Computed values

| Formula | Space group | Case | Functional | Remark | Result |
|---|---|---|---|---|---|
| a-InGaZnO (In:Ga:Zn = 3:2:1) | - | O atom (bonded to 1 In and 2 Ga; 2.66 Å from the defect) at an O vacancy holding two H (charge 0; as two H on metals; the missing O was bonded to 2 In and 1 Ga; nearest metals Ga at 2.0 Å, In at 2.0 Å, In at 2.2 Å, Ga at 3.2 Å and Ga at 3.4 Å) | r²SCAN | such values missed their lab check; a learned potential made the glass | ¹⁷O NMR quadrupolar coupling parameter C_Q 5.53 MHz; electric-field-gradient (EFG) asymmetry η 0.32 |
| a-SiO₂ (normal density, bond-switching model) | - | reaction Si-O + H2 → Si-H + H-O of one molecule with one Si-O bond, for one representative 1.61 Å Si–O bond, attacked Si coordinated by 4 O, leaving O by 2 Si, Si–O–Si angle 146° | r2SCAN on r2SCAN+rVV10 geometries | the same calculation in r2SCAN+rVV10 missed its lab check on reaction energies; the glass is a bond-switching model | energy change on reaction, starting from the free gas and the gas-free glass (negative when favoured) 1.66 eV |
| Zr | P6₃/mmc, hexagonal | Be interstitial migration | PBEsol on r2SCAN geometries | the same calculation in r2SCAN missed its lab check | energy of the highest transition state relative to the substitutional impurity 1.31 eV |
| O interstitial in amorphous InGaZnO₄ | - | at a site where it rests at charge 0 as a peroxide ion, with O bonded to Ga at 2.04 Å, Zn at 2.16 Å, In at 2.27 Å, and O bonded to Ga at 2.06 Å, Ga at 2.15 Å, In at 2.42 Å | HSE | a learned potential made the glass; not checked against measurements, and a related check on crystals missed; a single hole may be bound too weakly; one site in one model; includes a lasting rearrangement of the glass; a lower form of another sort isn't counted | effective U of the defect -0.93 eV |